{"compound": "AgRhS₂", "space_group": "R3̄m", "method": "HISS", "remark": "without LO-TO splitting", "ω_max(Γ) [1/cm]": 424}
{"compound": "MgPb₃SnS₅", "space_group": "R3m", "method": "HSE06", "calculated minimum vertical band gap [eV]": 0.758, "hole eff. mass (directional harmonic avg.) [mₑ]": 0.182}
{"compound": "CuInSn", "space_group": "P2₁/m", "method": "optB86b-vdW", "electronic density of states near the Fermi level (within about 0.2 eV) [states/eV per atom]": 0.310}
{"compound": "Cu₂BrI", "space_group": "P4₂cm", "method": "TASK", "remark": "doubtful", "CBM effective mass [mₑ]": 0.53}